Simulation summary

gaseous TiCpBr2⁻, triplet, anion of: dibromo(cyclopentadienyl)titanium; r2SCAN-D4//ωB97X-D3(BJ) (remark: the singlet is spin-contaminated, so the true gap is probably about twice this); electronic energy of the singlet state with respect to the triplet state: 0.29 eV